α-Ti2O3, indium substituting for titanium (In_Ti), 1 in 16 by DFT (PBEsol) -> electronic density of states near the Fermi level (within about 0.4 eV) 0.562 states/eV per atom
Bi4La3Ca in Pm-3m by r2SCAN meta-GGA -> electronic density of states near the Fermi level (within about 0.4 eV) 0.714 states/eV per atom
Mg14CrGa in P-6m2, neutral Mg vacancy (next to 2 Ga and 10 Mg), 32-atom cell by DFT (PBEsol) -> electronic density of states near the Fermi level (within about 0.4 eV) 0.429 states/eV per atom, spin polarisation near the Fermi level -7.04 %, maximum site-projected spin moment 3.871 μ_B
ZrSc3N4 in Cmmm, carbon substituting for nitrogen (C_N) (next to 4 Sc and 2 Zr), 1 in 16 by HSE06 hybrid DFT -> electronic density of states near the Fermi level (within about 0.4 eV) 0.114 states/eV per atom
PdRh2Sb in I4/mmm, nickel substituting for rhodium (Ni_Rh), 1 in 16 by r2SCAN+rVV10 -> electronic density of states near the Fermi level (within about 0.4 eV) 0.861 states/eV per atom
Ni5YB2 in Immm, hafnium substituting for yttrium (Hf_Y), 1 in 4 by DFT-LDA -> electronic density of states near the Fermi level (within about 0.4 eV) 0.531 states/eV per atom
PdCoSi in P4/nmm, neutral silicon-on-palladium antisite defect (Si_Pd), 24-atom cell by vdW-DF3-opt1 -> electronic density of states near the Fermi level (within about 0.4 eV) 0.655 states/eV per atom
AgPtZr4 in P4/mmm, neutral platinum-on-silver antisite defect (Pt_Ag), 24-atom cell by BEEF-vdW -> electronic density of states near the Fermi level (within about 0.4 eV) 0.688 states/eV per atom
ZnCu3Au4 in C2/m, palladium substituting for copper (Pd_Cu) (next to 8 Au and 4 Zn), 1 in 12 by DFT (PBEsol) -> electronic density of states near the Fermi level (within about 0.4 eV) 0.315 states/eV per atom
Co6AlGe in P4/mmm, neutral Al-on-Co antisite (site 3 of 3), 32-atom cell by r2SCAN meta-GGA -> electronic density of states near the Fermi level (within about 0.4 eV) 0.670 states/eV per atom, spin polarisation near the Fermi level -55.93 %, total magnetic moment per cell 35.9 μ_B, maximum site-projected spin moment 1.966 μ_B
PtCs3O4 in I4/mmm, fluorine substituting for oxygen (F_O), 1 in 16 by DFT (PBEsol) -> electronic density of states near the Fermi level (within about 0.4 eV) 0.874 states/eV per atom
LaScC in Pmmn, neutral Sc interstitial, 36-atom cell by HSEsol -> electronic density of states near the Fermi level (within about 0.4 eV) 0.564 states/eV per atom
Pd2RuTa in P4/mmm, iron substituting for ruthenium (Fe_Ru), 1 in 8 by optPBE-vdW -> electronic density of states near the Fermi level (within about 0.4 eV) 0.636 states/eV per atom, spin polarisation near the Fermi level -14.56 %, total magnetic moment per cell 2.735 μ_B, maximum site-projected spin moment 2.253 μ_B
Ca2RhIr3Sn4 in C222 by HSE12s -> electronic density of states near the Fermi level (within about 0.4 eV) 0.395 states/eV per atom
ZnAgPd2 in Fm-3m, neutral silver-on-palladium antisite defect (Ag_Pd), 32-atom cell by HISS -> electronic density of states near the Fermi level (within about 0.4 eV) 0.196 states/eV per atom
Pd9Ta2Mg in P4/mmm by HSE06 hybrid DFT -> electronic density of states near the Fermi level (within about 0.4 eV) 0.328 states/eV per atom
CaAg2Cu9 in C2/m by DFT (PBEsol) -> electronic density of states near the Fermi level (within about 0.4 eV) 0.328 states/eV per atom
WV2 in Fd-3m, manganese substituting for vanadium (Mn_V), 1 in 16 by r2SCAN meta-GGA -> electronic density of states near the Fermi level (within about 0.4 eV) 0.740 states/eV per atom
Co7Pd in P-6m2, neutral Co vacancy (site 2 of 3), 24-atom cell by r2SCAN meta-GGA (remark: doubtful: this method may have relaxed the cell to another structure than the given one) -> electronic density of states near the Fermi level (within about 0.4 eV) 0.745 states/eV per atom, spin polarisation near the Fermi level -66.75 %, total magnetic moment per cell 38.56 μ_B, maximum site-projected spin moment 2.038 μ_B
WNbTa2S8 in P3m1, chlorine substituting for sulfur (Cl_S) (site 4 of 8), 1 in 32 by GAM (remark: doubtful: the cells may differ in a second way, such as a distortion that only some of them made, so their differences needn't come from the stated change) -> electronic density of states near the Fermi level (within about 0.4 eV) 0.447 states/eV per atom
FeCoNiB3 in Cm, Cu substituting for Ni (site 2 of 2), 1 in 6 by optB86b-vdW -> electronic density of states near the Fermi level (within about 0.4 eV) 0.503 states/eV per atom, spin polarisation near the Fermi level -8.72 %, total magnetic moment per cell 5.126 μ_B, maximum site-projected spin moment 1.011 μ_B
ordered PtS0.5SeTe0.5 in Cm, iodine substituting for sulfur (I_S) (site 1 of 2), 1 in 6 by rVV10 -> electronic density of states near the Fermi level (within about 0.4 eV) 0.337 states/eV per atom
AuPd3Ca2Si4 in P-4m2, neutral calcium vacancy (V_Ca), 40-atom cell by WC -> electronic density of states near the Fermi level (within about 0.4 eV) 0.482 states/eV per atom
Nb3Te4 in P63/m, V substituting for Nb, 1 in 12 by r2SCAN+D3(BJ) -> electronic density of states near the Fermi level (within about 0.4 eV) 0.428 states/eV per atom
A15 IrMo3, gallium substituting for iridium (Ga_Ir), 1 in 8 by vdW-DF -> electronic density of states near the Fermi level (within about 0.4 eV) 1.022 states/eV per atom
HgIr2O6 in P-31m, neutral iridium vacancy (V_Ir), 27-atom cell by SCAN (remark: doubtful: the cells may be in different spin or electronic states, so their differences needn't come from the stated change) -> electronic density of states near the Fermi level (within about 0.4 eV) 0.558 states/eV per atom, spin polarisation near the Fermi level 5.76 %, total magnetic moment per cell 1.248 μ_B, maximum site-projected spin moment 0.322 μ_B
FrRhF6 in R-3 by DFT (PBEsol) -> electronic density of states near the Fermi level (within about 0.4 eV) 0.535 states/eV per atom, spin polarisation near the Fermi level -92.48 %, maximum site-projected spin moment 1.031 μ_B
Al6CuTi in P4/mmm, neutral boron interstitial (B_i), 32-atom cell by r2SCAN meta-GGA -> electronic density of states near the Fermi level (within about 0.4 eV) 0.460 states/eV per atom
AlCu2Ni in I-4m2 by DFT (PBEsol) -> electronic density of states near the Fermi level (within about 0.4 eV) 0.404 states/eV per atom
4H(a)-TaSe2 by HSE06+D3(BJ) -> electronic density of states near the Fermi level (within about 0.4 eV) 0.542 states/eV per atom
fcc Rh by DFT-LDA -> electronic density of states near the Fermi level (within about 0.4 eV) 1.410 states/eV per atom
Pt5W in R32 by SOGGA -> electronic density of states near the Fermi level (within about 0.4 eV) 0.853 states/eV per atom